Computed values

With HSEsol, we obtain for CoCu2In [P4/mmm] (remark: doubtful: the run may have ended in a false, metastable or unconverged electronic or spin state) a DOS near EF (about ±0.2 eV) of 0.235 states/eV per atom and a Fermi-surface average of vF of 6.113 10⁵ m/s.
Calculations on HfSr4Ge3O12 [P-1] with evGW0@r²SCAN yield a theoretical direct gap Eg,dir of 4.787 eV.
With bond-order (force field), we obtain for Cd5Se3Te2 [Imm2] a cell volume per atom of 29.9 Å^3/atom.
With HSE06 hybrid DFT, we obtain for SnPb3MgS5 [R3m] (-2.4% uniaxial strain parallel to [0001]) a cell volume per atom of 24.1 Å^3/atom.